DFT results

crystal & space group & theory & largest local moment [Bohr magnetons] & μ_0M_s [T] & energy gain of the FM state over the most stable alternative spin configuration [meV per magnetic atom] & experiment \\
\hline
tetragonal YbSb₂O₄Cl & P4/mmm & r²SCAN & 0.91 & 0.00 & -3 & - \\
monoclinic chromium(II) fluoride & - & PBE & 3.00 & 0.00 & -6 & ordered moment 3.96 μB (distorted rutile, for Cr) \\